{"compound": "As2 Ge1 Hf1", "space_group": "No. 11", "method": "r2SCAN+rVV10", "net magnetization [μ_B/atom]": 0.00}
{"compound": "Ag1 Bi1 S1", "space_group": "No. 62", "method": "r2SCAN+rVV10", "net magnetization [μ_B/atom]": 0.00}
{"compound": "B12 C2 Tm1", "space_group": "No. 74", "method": "DFT (r2SCAN)", "remark": "4f moments left out", "net magnetization [μ_B/atom]": 0.00}
{"compound": "Ge2 La3 Nb2", "space_group": "No. 63", "method": "DFT (r2SCAN)", "net magnetization [μ_B/atom]": 0.00}
{"compound": "N1 Sc1 Zr1", "space_group": "No. 8", "method": "DFT (r2SCAN)", "net magnetization [μ_B/atom]": 0.00}
{"compound": "B6 S1", "space_group": "No. 57", "method": "r2SCAN+rVV10", "net magnetization [μ_B/atom]": 0.00}
{"compound": "Mg1 Se5 Si2", "space_group": "No. 122", "method": "r2SCAN+rVV10", "net magnetization [μ_B/atom]": 0.00}
{"compound": "Cr1 Nb1 Pt5", "space_group": "No. 38", "method": "DFT (r2SCAN)", "net magnetization [μ_B/atom]": 0.03}
{"compound": "Cu1 O6 S2 Sr1", "space_group": "No. 4", "method": "hybrid DFT (HSE06)", "remark": "the magnetic order is undecided", "net magnetization [μ_B/atom]": 0.05}
{"compound": "Ga1 O5 Sc2 Ti1", "space_group": "No. 2", "method": "r2SCAN+U", "remark": "the magnetic order is undecided", "net magnetization [μ_B/atom]": 0.07}
{"compound": "Dy2 Mn3 Si1", "space_group": "No. 166", "method": "DFT (r2SCAN)", "remark": "4f moments left out", "net magnetization [μ_B/atom]": 0.00}
{"compound": "TiO(CO3)", "space_group": "P-1", "method": "r2SCAN+rVV10", "net magnetization [μ_B/atom]": 0.00}
{"compound": "Ge3SiTe5", "space_group": "Pc", "method": "r2SCAN+rVV10", "net magnetization [μ_B/atom]": 0.00}
{"compound": "B1 Co1 O5 Ru1", "space_group": "No. 14", "method": "r2SCAN+U", "net magnetization [μ_B/atom]": 0.12}
{"compound": "B1 Mn1", "space_group": "No. 141", "method": "DFT (r2SCAN)", "net magnetization [μ_B/atom]": 1.09, "experiment": "B1 Mn1 (Pnma): saturation moment per atom 0.96 μB (0 K)"}
{"compound": "GeSi2O2", "space_group": "P1", "method": "DFT (r2SCAN)", "net magnetization [μ_B/atom]": 0.00}
{"compound": "Mo1 O5 Si1", "space_group": "No. 85", "method": "r2SCAN+rVV10", "net magnetization [μ_B/atom]": 0.00}
{"compound": "Ta3Pt4C", "space_group": "Ama2", "method": "DFT (r2SCAN)", "net magnetization [μ_B/atom]": 0.00}
{"compound": "Al2 N3 Sc1", "space_group": "No. 36", "method": "DFT (r2SCAN)", "net magnetization [μ_B/atom]": 0.00}
{"compound": "C5H5N3S3", "space_group": "No. 15", "method": "HSE06+D3", "net magnetization [μ_B/atom]": 0.00}
{"compound": "GdScV2Ge2", "space_group": "I4mm", "method": "DFT (r2SCAN)", "remark": "the magnetic order is undecided", "net magnetization [μ_B/atom]": 1.22}
{"compound": "Cl7 Cs2 Mn1", "space_group": "No. 139", "method": "hybrid DFT (HSE06)", "remark": "the magnetic order is undecided", "net magnetization [μ_B/atom]": 0.00}
{"compound": "Ge1 Nb2 V3", "space_group": "No. 166", "method": "DFT (r2SCAN)", "net magnetization [μ_B/atom]": 0.00}
{"compound": "Y3N", "space_group": "P63/mmc", "method": "DFT (r2SCAN)", "net magnetization [μ_B/atom]": 0.00}
{"compound": "At1 Li1", "space_group": "No. 216", "method": "r2SCAN+rVV10", "net magnetization [μ_B/atom]": 0.00}
{"compound": "C2 La2 Rh3", "space_group": "No. 8", "method": "DFT (r2SCAN)", "net magnetization [μ_B/atom]": 0.00}
{"compound": "As2 Ni1 S4", "space_group": "No. 227", "method": "r2SCAN+rVV10", "remark": "the magnetic order is undecided", "net magnetization [μ_B/atom]": 0.16}
{"compound": "Cu2 Ni1 S6 W1", "space_group": "No. 194", "method": "r2SCAN+rVV10", "remark": "the magnetic order is undecided", "net magnetization [μ_B/atom]": 0.00}
{"compound": "Mg1 S4 Tb2", "space_group": "No. 227", "method": "HSEsol", "remark": "4f moments left out", "net magnetization [μ_B/atom]": 0.00}
{"compound": "Hg1 Mn4 Te4", "space_group": "No. 129", "method": "r2SCAN+rVV10", "net magnetization [μ_B/atom]": 0.00}
{"compound": "Al1 Ge3 Mo2", "space_group": "No. 1", "method": "DFT (r2SCAN)", "net magnetization [μ_B/atom]": 0.00}
{"compound": "Ir1 Ti1 Zn1", "space_group": "No. 164", "method": "DFT (r2SCAN)", "net magnetization [μ_B/atom]": 0.00}